Simulation summary

[HSE06 with spin–orbit coupling] AgVF6 [#12], electrons as charge carriers (remark: The electrons are so heavy that they may hop rather than move in bands, which the calculation assumes): peak τ-scaled power factor σS²/τ at 300 K = 9.2 ×10¹⁰ W/(m K² s), peak τ-scaled power factor σS²/τ at 600 K = 8.2 ×10¹⁰ W/(m K² s), peak τ-scaled power factor σS²/τ at 900 K = 6.2 ×10¹⁰ W/(m K² s)